Simulation summary

formula, case, theory, remark, E_seg relative to a substitutional site in bulk W (negative if bound) [eV]
Mo at the Σ5 (210)[001] symmetric tilt grain boundary in bcc W, "substituting for W 1.5 Å from the boundary plane, one solute atom per 0.90 nm²", DFT (r2SCAN), this method missed its lab check, -0.13